wurtzite GaN (space group P63mc), Cd on Ga's site next to Si on Ga's site, net spin 1 μB at charge +1 and 0 μB at charge 0; HSE06 (remark: from an extrapolated curve; such barriers missed their lab check, and real ones can be far lower); Eb (Marcus), hole capture, q = 0: 0.05 eV
monoclinic HfO2 (space group P21/c), interstitial C, net spin 0 μB at charge 0 and 1 μB at charge -1, in a metastable form at charge -1; HSE06 (remark: one charge is never the lowest (negative U); the host also self-traps holes; from an extrapolated curve; such barriers missed their lab check, and real ones can be far lower); Eb (Marcus), hole capture, q = -1: 0.91 eV
ordered Hf₀.₅Zr₀.₅O₂ (space group Pc, monoclinic), Pt at the Hf position (PtHf), net magnetization 0 μB (q = -2), 1 μB (q = -3), metastable geometry for q = -3; DD-r2SCAN (remark: one charge is never the lowest (negative U); the host also self-traps holes; such barriers missed their lab check, and real ones can be far lower); Eb (Marcus), hole capture, q = -3: 2.28 eV
silicon (Si), interstitial N (Nᵢ), net magnetization 1 μB (q = 0), 0 μB (q = -1), metastable geometry for q = 0; DD-r2SCAN (remark: other motions may carry the capture; such barriers missed their lab check, and real ones can be far lower); Eb (Marcus), hole capture, q = -1: 0.10 eV